Calculated properties

| compound | case | functional | remark | charge transition level above the a-Hf<sub>0.5</sub>Zr<sub>0.5</sub>O<sub>2</sub> VBM for +1 → 0, at the fixed geometry of the initial charge state [eV] | reorganization energy in the final charge state, q = +1 → 0 [eV] | charge transition level above the a-Hf<sub>0.5</sub>Zr<sub>0.5</sub>O<sub>2</sub> VBM for 0 → +1, at the fixed geometry of the initial charge state [eV] | reorganization energy in the final charge state, q = 0 → +1 [eV] | mass-weighted displacement ΔQ between charge states +1 and 0 [amu^½ Å] |
|---|---|---|---|---|---|---|---|---|
| near-interface oxygen vacancy in a-Hf<sub>0.5</sub>Zr<sub>0.5</sub>O<sub>2</sub>/a-SiO<sub>2</sub> | 2.7 Å from interface 1 in a-Hf<sub>0.5</sub>Zr<sub>0.5</sub>O<sub>2</sub>, coordinated by 2 Hf and 1 Zr | hybrid DFT (HSE06) | one site in one model; a metastable level; the glass itself may hold the carrier; includes a wider rearrangement of the stack; not converged with the cell's size; this method missed its lab check; includes rebonding | 5.43 | 1.11 | 3.15 | 1.17 | 29.1 |